DFT results

P4mm PbTiO₃(001) slab between two SrO-terminated SrRuO₃(001) electrodes held at the same potential, 13 cation planes thick, ending in TiO2, cubic perovskite SrRuO3 strained to fit the film, abrupt single-domain model, polarity named as it started, planes counted from the interface that the polarization points away from
functional: r2SCAN+rVV10
remark: not checked against measurements; the film lost most of its polarization as it relaxed
layer-resolved density of states at EF for cation layer 1: 0.011 per eV per cation
layer-resolved density of states at EF for cation layer 2: 0.0015 per eV per cation
layer-resolved density of states at EF for cation layer 3: 0.00016 per eV per cation
layer-resolved density of states at EF for cation layer 4: 4e-05 per eV per cation
layer-resolved density of states at EF for cation layer 5: 1.6e-05 per eV per cation
layer-resolved density of states at EF for cation layer 6: 1e-06 per eV per cation

short-circuited CoSi₂(111)/GaN(0001)/CoSi₂(111) capacitor with a wurtzite film and Si-terminated electrodes, 8 cation planes thick, fluorite-type CoSi2 strained to fit the film, abrupt single-domain model, planes counted from the interface that the polarization points away from
functional: r2SCAN+rVV10
remark: not checked against measurements; an electrode reconstructed
layer-resolved density of states at EF for cation layer 1: 0.010 per eV per cation
layer-resolved density of states at EF for cation layer 2: 0.0010 per eV per cation
layer-resolved density of states at EF for cation layer 3: 0.00019 per eV per cation
layer-resolved density of states at EF for cation layer 4: 6.3e-05 per eV per cation
layer-resolved density of states at EF for cation layer 5: 0.00025 per eV per cation
layer-resolved density of states at EF for cation layer 6: 0.0014 per eV per cation

wurtzite GaN(0001) thin-film capacitor with its top and bottom Ir(111) electrodes shorted together, single-domain film of 8 cation layers, sharp interfaces, fcc Ir electrodes strained to the film lattice, layer 1 at the interface P points away from
functional: r2SCAN+rVV10
remark: not checked against measurements
layer-resolved density of states at EF for cation layer 1: 0.038 per eV per cation
layer-resolved density of states at EF for cation layer 2: 0.0036 per eV per cation
layer-resolved density of states at EF for cation layer 3: 0.00056 per eV per cation
layer-resolved density of states at EF for cation layer 4: 0.00018 per eV per cation
layer-resolved density of states at EF for cation layer 5: 0.00050 per eV per cation
layer-resolved density of states at EF for cation layer 6: 0.0029 per eV per cation

wurtzite Al₀.₆₇Sc₀.₃₃N(0001) thin-film capacitor with its top and bottom Cu(111) electrodes shorted together, 8-cation-plane alloy film, zigzag-chain minority-cation order, Cu (fcc) strained to match, abrupt contacts, single-domain state, planes indexed from the contact P points away from
functional: r2SCAN+rVV10
remark: not checked against measurements
layer-resolved density of states at EF for cation layer 1: 0.020 per eV per cation
layer-resolved density of states at EF for cation layer 2: 0.0060 per eV per cation
layer-resolved density of states at EF for cation layer 3: 0.00051 per eV per cation
layer-resolved density of states at EF for cation layer 4: 0.00010 per eV per cation
layer-resolved density of states at EF for cation layer 5: 0.00014 per eV per cation
layer-resolved density of states at EF for cation layer 6: 0.00067 per eV per cation

a shorted capacitor of wurtzite AlN (0001) between O-ended IrO2(101) electrodes, 8 cation planes thick, rutile IrO2 strained to fit the film, single domain, polarized from bottom to top, with one N moved from the film's outermost layer into the electrode at the bottom interface, one per 50 Å², neutral cell, planes counted from the interface that the polarization points away from
functional: r2SCAN+rVV10
remark: not checked against measurements; an electrode reconstructed; the vacancy moved or changed its form; the defect is spread over several sites
layer-resolved density of states at EF for cation layer 1: 0.0059 per eV per cation
layer-resolved density of states at EF for cation layer 2: 0.00039 per eV per cation
layer-resolved density of states at EF for cation layer 3: 4.7e-05 per eV per cation
layer-resolved density of states at EF for cation layer 4: 9e-06 per eV per cation
layer-resolved density of states at EF for cation layer 5: 2.6e-05 per eV per cation
layer-resolved density of states at EF for cation layer 6: 0.00023 per eV per cation

(001)-oriented polar orthorhombic HfO₂ (space group Pca2_1) between short-circuited titanium-terminated TiN(111) electrodes, thickness 6 cation planes, NaCl-type TiN strained to the film, abrupt single-domain model, cubic fluorite as the polarization reference, plane index starting at the interface that P points away from
functional: r2SCAN+rVV10
remark: not checked against measurements
layer-resolved density of states at EF for cation layer 1: 0.22 per eV per cation
layer-resolved density of states at EF for cation layer 2: 0.010 per eV per cation
layer-resolved density of states at EF for cation layer 3: 0.0013 per eV per cation
layer-resolved density of states at EF for cation layer 4: 0.0016 per eV per cation
layer-resolved density of states at EF for cation layer 5: 0.019 per eV per cation
layer-resolved density of states at EF for cation layer 6: 0.29 per eV per cation

short-circuited CoSi₂(111)/Al₀.₇₅Y₀.₂₅N(0001)/CoSi₂(111) capacitor with a wurtzite film and Si-terminated electrodes, 8 cation planes thick, ordered alloy with zigzag chains of the rarer cation, fluorite-type CoSi2 strained to fit the film, abrupt single-domain model, planes counted from the interface that the polarization points away from
functional: r2SCAN+rVV10
remark: not checked against measurements; an electrode reconstructed
layer-resolved density of states at EF for cation layer 1: 0.0088 per eV per cation
layer-resolved density of states at EF for cation layer 2: 0.00092 per eV per cation
layer-resolved density of states at EF for cation layer 3: 0.00011 per eV per cation
layer-resolved density of states at EF for cation layer 4: 2.2e-05 per eV per cation
layer-resolved density of states at EF for cation layer 5: 6.6e-05 per eV per cation
layer-resolved density of states at EF for cation layer 6: 0.00049 per eV per cation

wurtzite ZnO(0001) thin-film capacitor with its top and bottom Pt(111) electrodes shorted together, single-domain film of 8 cation layers, sharp interfaces, fcc Pt electrodes strained to the film lattice, layer 1 at the interface P points away from
functional: r2SCAN+rVV10
remark: not checked against measurements
layer-resolved density of states at EF for cation layer 1: 0.042 per eV per cation
layer-resolved density of states at EF for cation layer 2: 0.0030 per eV per cation
layer-resolved density of states at EF for cation layer 3: 0.00042 per eV per cation
layer-resolved density of states at EF for cation layer 4: 0.00015 per eV per cation
layer-resolved density of states at EF for cation layer 5: 0.00031 per eV per cation
layer-resolved density of states at EF for cation layer 6: 0.0016 per eV per cation